Simulation summary

Zn3InAlSe6 in R3, neutral Zn vacancy, 33-atom cell, from the pure elements; SCAN+rVV10 (remark: doubtful: it includes the strain energy of another functional's geometry); formation energy 2.51 eV
YB6 in Pm-3m, Mg substituting for Y, 1 in 8; optB86b-vdW; density of states within about 0.4 eV of the Fermi level 0.123 states/eV per atom
LaScCu4 in P6/mmm, neutral H_i defect, 24-atom cell, chemical potentials of the pure elements; r2SCAN meta-GGA; formation energy -0.34 eV
Pt2Ni2Cu5Al in C2, Au substituting for Cu (next to 2 Al, 6 Cu, 2 Ni and 2 Pt), 1 in 15; DFT (PBEsol); density of states within about 0.4 eV of the Fermi level 0.558 states/eV per atom
Au5Sn4 in I4/m; BEEF-vdW; density of states within about 0.2 eV of the Fermi level 0.419 states/eV per atom
Ba2MgF6 in P-3m1; DFT (PBEsol); elastic constant C13 57.71 GPa; elastic constant C33 124.6 GPa; elastic constant C44 37.39 GPa; Poisson's ratio (Hill average) 0.295; longitudinal speed of sound in a polycrystal 4.837 km/s; transverse speed of sound in a polycrystal 2.610 km/s
SrCaAu2Zn2 in P-3m1, (11-20) slab, 6.8 Å thick layer; HSE06 hybrid DFT; work function 3.25 eV
TiTaMo3 in Fmm2, (010) slab, 4.5 Å thick layer; HSE06 hybrid DFT; density of states within about 0.2 eV of the Fermi level 0.627 states/eV per atom
Ga4AlAs4Sb in R3m; DFT (PBEsol); bulk modulus 65 GPa
Ge2PtS2Te2 in C2/m, atomically thin sheet, 3 monolayers; HSE06+D3; calculated band gap 0.92 eV
VNi2Zn in Cmmm; r2SCAN meta-GGA; bulk modulus 195 GPa
Ba2CuGa3Ge4 in C222, In_Ga defect (4-fold site), sublattice concentration 1/9; r2SCAN meta-GGA (remark: doubtful: the k-mesh, or the interpolation on it, may be too coarse); lattice constant a 6.568 Å; lattice constant b 6.633 Å
CaAl2Te4 in I422; mTASK; electron effective mass 0.32 electron masses
Ba2ZnO3 in C2/c, Si_O defect (site 1 of 4), sublattice concentration 1/12; r2SCAN meta-GGA; substitution energy 6.07 eV
Mg4ZnGa in P4/mmm, (110) slab, 9.2 Å thick layer; HSE06 hybrid DFT; calculated band gap 0.00 eV
PtRh2S4 in I4_1/amd, Bi_S defect, sublattice concentration 1/16; DFT (PBEsol); density of states within about 0.4 eV of the Fermi level 0.453 states/eV per atom
NbWSi3C5 in P3m1, neutral C_Si defect (site 2 of 3), 40-atom cell, chemical potentials of the pure elements; DFT (PBEsol); formation energy 4.17 eV
PuCoAl in P-62m, In_Al defect, 16.7% In doping; DFT (PBEsol) (remark: doubtful); density of states within about 0.4 eV of the Fermi level 2.147 states/eV per atom; spin polarisation near the Fermi level 66.59 %; net spin moment of the cell 27.09 μB; largest spin moment on one atom 4.463 μB
Nb5Co in Cmmm, (010) surface, 13.3 Å film; DFT (PBEsol); surface energy 2.58 J/m²
Mg2AuGa2 in C2/m, Al_Mg defect (9-fold site), sublattice concentration 1/12; PET-MAD-S 1.6 (machine-learned potential); substitution energy 0.67 eV
NiCu5 in P-3m1, (11-20) slab, 3.8 Å thick layer; r2SCAN meta-GGA; surface energy 1.95 J/m²
La2AsSe in R-3m, neutral La_i defect, simulation box of 28 atoms; r2SCAN meta-GGA; density of states within about 0.4 eV of the Fermi level 0.501 states/eV per atom
Sn3Ge7Si6 in Cm, P substituting for Ge (site 2 of 7), 1 in 14; r2SCAN meta-GGA; lattice constant a 26.60 Å; lattice constant b 4.056 Å; lattice constant c 7.065 Å; mean distance from the doped site to its 4 nearest neighbours 2.558 Å; change in volume per atom -0.433 %
cubic perovskite BaMoO3 in Pm-3m, Se_Mo defect, 12.5% Se doping; HSE06 hybrid DFT; density of states within about 0.4 eV of the Fermi level 0.262 states/eV per atom
CrI3, sheet; HSE06 hybrid DFT; electron affinity 4.38 eV
GaAl3As3Sb in P3m1, (11-20) surface, 4.1 Å film; HSE06 hybrid DFT; mean distance to the nearest neighbour 2.425 Å; distance between the film's outermost nuclei 2.949 Å; shortest distance between two atoms 2.393 Å
CaY2Se4 in Imma, Bi_Se defect (4-fold site), sublattice concentration 1/32; DFT (PBEsol); substitution energy 3.31 eV
Fe4NiAl5 in P4/mmm; DFT (PBEsol); bulk modulus 187 GPa
Y2IrAuC in P4/mmm, Ni_Au defect, 25% Ni doping; DFT (PBEsol); density of states within about 0.4 eV of the Fermi level 0.408 states/eV per atom
Cu5In in P-62m, (10-10) slab, 11.9 Å thick layer; r²SCAN+D3(BJ)-ATM; work function 4.49 eV
InSbSe2 in R-3m, (11-20) surface, 14.6 Å film; HSEsol; calculated band gap 0.00 eV
Sc2BiSbTe6 in Cm, sheet, 1 layer; HSE06+D3; calculated smallest direct gap 1.645 eV